DFT results

Task: estimate the r2SCAN, on the structure from HSE06, of the electrons alone, at long wavelengths result for B4PS3 (P2/m).
Answer: r2SCAN refractive index 2.511 and r2SCAN birefringence 0.413

Task: estimate the r2SCAN, on the structure from r2SCAN+rVV10, of the electrons alone, at long wavelengths result for Ba2NBr (R-3m).
Answer: r2SCAN refractive index 2.232 and r2SCAN birefringence 0.108